First-principles data

- trigonal AuCu5Sn6 [P-3m1, trigonal]: SevenNet-0 (machine-learned potential) E_f -0.06 eV per atom
- orthorhombic ScNi2Pt3 [Cmmm, orthorhombic]: WC DOS near EF (about ±0.4 eV) 0.964 states/eV per atom
- orthorhombic Y5Ge6 [Cmmm, orthorhombic], substitutional Sn impurity at the Ge site (9-fold site), 1 in every 18 substituted: GGA-PBEsol DOS near EF (about ±0.4 eV) 0.444 states/eV per atom
- monoclinic NbSe2I2 [C2/m, monoclinic], 2D form, 1 ML: HSE06+D3 ionization potential (IP) 5.79 eV
- tetragonal Ba2Lu2O5 [P4/mmm, tetragonal], substitutional Zr impurity at the Lu site, 1 in every 8 substituted: GGA-PBEsol (remark: doubtful) total spin magnetic moment of the cell 0.184 μ_B, largest atomic spin magnetic moment 0.007 μ_B
- Nb2CrCo [P4/mmm]: GGA-PBEsol bulk modulus 225 GPa
- tetragonal ZrNbGa [P4/nmm, tetragonal], (100) slab, 5.7 Å thick film: optB88-vdW DOS near EF (about ±0.2 eV) 1.185 states/eV per atom
- orthorhombic CsCuSe [Cmcm, orthorhombic], (100) slab, 10.9 Å thick film: HISS+SOC E_vac − E_CBM 1.17 eV
- monoclinic CoCu2Al8 [C2/m, monoclinic]: MS-B86bl (remark: doubtful: it includes the strain energy of another functional's geometry) E_f -0.17 eV per atom
- rhombohedral Ti3Cr2C2N3 [R-3m, rhombohedral], neutral Ti vacancy defect (next to 3 C and 3 N), supercell size: 40 atoms, reference: pure elements: OFR2 (remark: doubtful: it includes the strain energy of another functional's geometry) formation enthalpy 5.65 eV
- orthorhombic CaAuAl [Pnma, orthorhombic], neutral Ca vacancy defect, supercell size: 24 atoms, reference: pure elements: rev-vdW-DF2 (remark: doubtful: it includes the strain energy of another functional's geometry) formation enthalpy 2.51 eV
- triclinic TaNb3O10 [P1, triclinic], neutral O vacancy defect (site 10 of 10), supercell size: 28 atoms, reference: pure elements: MACE-MPA-0+D3(BJ) (machine-learned potential) formation enthalpy 5.09 eV
- monoclinic ScNiF5 [C2/c, monoclinic]: r²SCAN (remark: not the ground state) calculated widest DOS gap near the Fermi level EF 3.064 eV, calculated E_gap (HOMO-LUMO) 3.064 eV
- Pt3AgCu8, (001)-oriented film, parent-cubic {111} orientation, with a thickness of about 13 Å: HSE vacuum work function 4.66 eV
- rhombohedral AuCrTe2 [R-3m, rhombohedral], (11-20) slab, 7.9 Å thick film: AM05 magnetic moment per atom 0.76 μ_B/atom
- M'-lutetium tantalate [P2/c, monoclinic], substitutional Cr impurity at the Lu site, 1 in every 4 substituted: GGA-PBEsol total spin magnetic moment of the cell 3 μ_B
- Ti2RuCoSi2 [Pmn21], (100) surface, 7.6 Å film: BEEF-vdW DOS near EF (about ±0.2 eV) 0.868 states/eV per atom
- alpha-Ga2O3 [R-3c], Br substituting for O, 1 in 24: r²SCAN a 5.084 Å, cell parameter along the c axis 13.79 Å, average distance from the dopant site to its 4 nearest neighbors 2.386 Å, volumetric strain based on volume per atom 6.370 %
- monoclinic TaNb6Mo2 [C2/m, monoclinic]: PET-OMat-S (machine-learned potential) bulk modulus 189 GPa
- hexagonal Mn3Ga, substitutional Na impurity at the Mn site, 1 in every 18 substituted: HSE (remark: not the ground state) substitutional energy 0.66 eV
- rhombohedral scandium(III) selenide [R-3m, rhombohedral], 2D form, 2-layer slab: HSE06+D3 calculated minimum direct band gap 2.916 eV; vs experiment: bulk Sc2Se3 (Fddd): band gap = 2.13 eV
- rhombohedral Hf2Nb2VC5 [R3m, rhombohedral], substitutional W impurity at the vanadium site, 1 in every 4 substituted: r²SCAN+SOC DOS near EF (about ±0.4 eV) 0.293 states/eV per atom
- Mg2Sc6CO [Fm-3m], neutral C vacancy, 40-atom cell, from the pure elements: r²SCAN formation enthalpy 2.68 eV
- chalcopyrite cadmium germanium arsenide, substitutional Cr impurity at the Ge site, 1 in every 8 substituted: PBEsol+DMFT largest paramagnetic-state d-shell local moment at long times 2.728 μ_B, maximum short-time (τ = 0) d-shell moment 3.110 μ_B
- tetragonal CaAuCuGe2 [I-4m2, tetragonal], (100) slab, 10.6 Å thick film: GGA-PBEsol DOS near EF (about ±0.2 eV) 0.450 states/eV per atom
- Pb3O4 [P42/mbc], Cd substituting for Pb (6-fold site), 1 in 12: r²SCAN (remark: doubtful: the moment doesn't fit the electron count, so bands are partly filled on this k-mesh) total spin magnetic moment of the cell 1.665 μ_B, largest atomic spin magnetic moment 0.143 μ_B
- NaMoF6 [Fm-3m], (001) surface, 8.4 Å film: PBEsol+DMFT largest paramagnetic-state d-shell local moment at long times 0.914 μ_B, maximum short-time (τ = 0) d-shell moment 1.489 μ_B
- orthorhombic Pt2Cu5Zn [Pbam, orthorhombic], substitutional Ga impurity at the Cu site (site 3 of 3), 1 in every 20 substituted: vdW-DF2 (remark: doubtful: it includes the strain energy of another functional's geometry) substitutional energy -0.20 eV
- rhombohedral Zn2In2S5 [R3m, rhombohedral], 2D form, 2-layer slab: HSE06+D3(BJ) (remark: doubtful) vacuum work function 3.28 eV
- Cd3Hg3S4Se2 [P1]: Stillinger-Weber (force field) cell volume per atom 25.9 Å3/atom
- trigonal HgZn3STe3 [P3m1, trigonal], neutral Zn vacancy defect (next to 3 S and 1 Te), 32-atom supercell: r²SCAN mean radial displacement of the defect's first coordination shell (positive outward) 0.053 Å, greatest distance moved by any host atom 0.250 Å
- orthorhombic KLi2As [Pmmn, orthorhombic], (010) slab, 9.9 Å thick film: MS2 calculated minimum direct band gap 1.252 eV